When Cl substituting for O (3-fold site) in Sr2Ta2O7 (C2/m) (1 in 21) is calculated with PBEsol, the total spin moment per cell is 1 μB.
We ran HSE06 on a lead substitutional on germanium in Tl2CoGeO6 (R3) (1 in 4) and found that its total spin moment per cell is 12 μB and its largest on-site spin moment is 2.725 μB.